{"compound": "AuHfMoTi", "space_group": "P4mm", "method": "LDA", "remark": "doubtful", "density of states within about 0.2 eV of the Fermi energy [states/eV per atom]": 0.740}
{"compound": "Rh₂TaZn", "space_group": "Pmmm", "method": "r²SCAN-L", "density of states within about 0.2 eV of the Fermi energy [states/eV per atom]": 0.534, "average v_F [10⁵ m/s]": 4.546}
{"compound": "Ge₂Ir₂LaMg", "space_group": "P3̄m1", "method": "BLYP", "density of states within about 0.2 eV of the Fermi energy [states/eV per atom]": 0.540}
{"compound": "Cl₆MgZn₂", "space_group": "C2/m", "system": "same cell size and shape as MgCd₂Cl₆", "method": "PET-OMat-S+D3(BJ) (machine-learned potential)", "remark": "without LO-TO splitting", "maximum zone-center phonon frequency (no LO-TO splitting) [cm⁻¹]": 293}